When AlHPRb (#186) is calculated with PBEsol, the elastic stiffness coefficient c13 is 19.81 GPa, the elastic stiffness coefficient c33 is 56.77 GPa, the elastic stiffness coefficient c44 is 25.52 GPa, the Poisson's ratio (Voigt–Reuss–Hill average) is 0.237, the longitudinal sound velocity vl (polycrystalline) is 5.180 km s⁻¹ and the vt (polycrystal) is 3.042 km s⁻¹.